{"formula": "LiTl2CrF6 (lithium thallium chromium fluoride)", "sg": "Fm-3m", "xc": "r2SCAN", "formation energy [eV/atom]": -2.7}
{"formula": "Cs5NiO2(O2)2", "sg": "P1", "xc": "r²SCAN+U", "shear modulus [GPa]": 9, "Young's modulus [GPa]": 25}
{"formula": "beta-bismuth monoiodide", "xc": "r²SCAN+rVV10", "formation energy [eV/atom]": -0.3, "measured": "formation enthalpy -13.33 kcal/mol, or -0.289 eV/atom (298 K)"}
{"formula": "LiCuAsP3", "sg": "Pc", "xc": "HSE06", "computed band gap [eV]": 1.3}